We ran r2SCAN on Ni₂Co₃O₈ in #12 (remark: only rough, in a semimetal) and found that its ω_p,mid/ω_p,max (principal values) is 0.70. We ran r2SCAN on Ti₂CN in #166 and found that its ω_p,mid/ω_p,max (principal values) is 1, its solar-weighted absorptance of a planar surface is 47 %, its luminous transmittance in daylight (10 nm film) is 51 %, its negative of the ratio of the real to the imaginary part of the permittivity at 633 nm is 0.00, its 633 nm reflectivity is 28 % and its polarised reflectance contrast ΔR at 633 nm is 1 points. We ran r2SCAN on Hf6Ni16Ge7 in Fm-3m and found that its ω_p,mid/ω_p,max (principal values) is 1, its solar-weighted absorptance of a planar surface is 42 %, its luminous transmittance in daylight (200 nm film) is 0.00 %, its negative of the ratio of the real to the imaginary part of the permittivity at 555 nm is 0.06, its 555 nm reflectivity is 54 % and its polarised reflectance contrast ΔR at 555 nm is 0 points. We ran r2SCAN on Hf4CoGa in F-43m and found that its ω_p,mid/ω_p,max (principal values) is 1, its solar-weighted absorptance of a planar surface is 43 %, its luminous transmittance in daylight (200 nm film) is 0.00 %, its negative of the ratio of the real to the imaginary part of the permittivity at 555 nm is 0.00, its 555 nm reflectivity is 51 % and its polarised reflectance contrast ΔR at 555 nm is 0 points. When Fe₃Co₇ in #123 is calculated with r2SCAN, the ω_p,mid/ω_p,max (principal values) is 1, the solar-weighted absorptance of a planar surface is 34 %, the luminous transmittance in daylight (10 nm film) is 27 %, the negative of the ratio of the real to the imaginary part of the permittivity at 250 nm is 1.09, the 250 nm reflectivity is 61 % and the polarised reflectance contrast ΔR at 250 nm is 1 points. We ran r2SCAN on HfTiB4 in P6/mmm and found that its ω_p,mid/ω_p,max (principal values) is 1, its solar-weighted absorptance of a planar surface is 43 %, its luminous transmittance in daylight (200 nm film) is 0.00 %, its negative of the ratio of the real to the imaginary part of the permittivity at 555 nm is 0.00, its 555 nm reflectivity is 54 % and its polarised reflectance contrast ΔR at 555 nm is 1 points. We ran r2SCAN on Sr₃PtZn₃ in #12 and found that its ω_p,mid/ω_p,max (principal values) is 0.89, its solar-weighted absorptance of a planar surface is 38 %, its luminous transmittance in daylight (200 nm film) is 0.00 %, its negative of the ratio of the real to the imaginary part of the permittivity at 555 nm is 0.44, its 555 nm reflectivity is 52 % and its polarised reflectance contrast ΔR at 555 nm is 14 points. When LaNiCuSn₂ in #129 is calculated with r2SCAN, the ω_p,mid/ω_p,max (principal values) is 1, the solar-weighted absorptance of a planar surface is 46 %, the luminous transmittance in daylight (10 nm film) is 33 %, the negative of the ratio of the real to the imaginary part of the permittivity at 633 nm is 0.00, the 633 nm reflectivity is 45 % and the polarised reflectance contrast ΔR at 633 nm is 4 points. When Ac₃SnSe₂ in #164 is calculated with r2SCAN+rVV10, the ω_p,mid/ω_p,max (principal values) is 1, the solar-weighted absorptance of a planar surface is 64 %, the luminous transmittance in daylight (10 nm film) is 54 %, the negative of the ratio of the real to the imaginary part of the permittivity at 633 nm is 0.00, the 633 nm reflectivity is 27 % and the polarised reflectance contrast ΔR at 633 nm is 2 points. When Y₅Ge₆ in #65 is calculated with r2SCAN, the ω_p,mid/ω_p,max (principal values) is 0.53, the solar-weighted absorptance of a planar surface is 48 %, the luminous transmittance in daylight (10 nm film) is 28.9 %, the negative of the ratio of the real to the imaginary part of the permittivity at 555 nm is 0.00, the 555 nm reflectivity is 45 % and the polarised reflectance contrast ΔR at 555 nm is 5 points. When Y₂ScGe₂ in #127 is calculated with r2SCAN, the ω_p,mid/ω_p,max (principal values) is 1, the solar-weighted absorptance of a planar surface is 53 %, the luminous transmittance in daylight (10 nm film) is 29 %, the negative of the ratio of the real to the imaginary part of the permittivity at 633 nm is 0.00, the 633 nm reflectivity is 45 % and the polarised reflectance contrast ΔR at 633 nm is 3 points. We ran r2SCAN on HfTa₂C in #65 and found that its ω_p,mid/ω_p,max (principal values) is 0.59, its solar-weighted absorptance of a planar surface is 45 %, its luminous transmittance in daylight (200 nm film) is 0.00 %, its negative of the ratio of the real to the imaginary part of the permittivity at 555 nm is 0.00, its 555 nm reflectivity is 51 % and its polarised reflectance contrast ΔR at 555 nm is 9 points. We ran r2SCAN on Nb₅Si₄ in #92 and found that its ω_p,mid/ω_p,max (principal values) is 1, its solar-weighted absorptance of a planar surface is 39 %, its luminous transmittance in daylight (10 nm film) is 29.2 %, its negative of the ratio of the real to the imaginary part of the permittivity at 555 nm is 0.00, its 555 nm reflectivity is 48 % and its polarised reflectance contrast ΔR at 555 nm is 1 points. When TiMo₂Si₆ in #21 is calculated with r2SCAN, the ω_p,mid/ω_p,max (principal values) is 0.79, the solar-weighted absorptance of a planar surface is 51 %, the luminous transmittance in daylight (200 nm film) is 0.00 %, the negative of the ratio of the real to the imaginary part of the permittivity at 555 nm is 0.00, the 555 nm reflectivity is 51 % and the polarised reflectance contrast ΔR at 555 nm is 4 points. We ran r2SCAN on Ruddlesden-Popper Sr₃Mo₂O₇ and found that its ω_p,mid/ω_p,max (principal values) is 0.19, its solar-weighted absorptance of a planar surface is 59 %, its luminous transmittance in daylight (10 nm film) is 80 %, its negative of the ratio of the real to the imaginary part of the permittivity at 633 nm is 0.79, its 633 nm reflectivity is 57 % and its average interband ε_2 from 800 to 2500 nm is 3.5. We ran r2SCAN+rVV10 on Ti₈C₃N₄ in #12 and found that its ω_p,mid/ω_p,max (principal values) is 0.93, its solar-weighted absorptance of a planar surface is 45 %, its luminous transmittance in daylight (10 nm film) is 33 %, its negative of the ratio of the real to the imaginary part of the permittivity at 1064 nm is 0.25, its 1064 nm reflectivity is 64 % and its polarised reflectance contrast ΔR at 1064 nm is 5 points.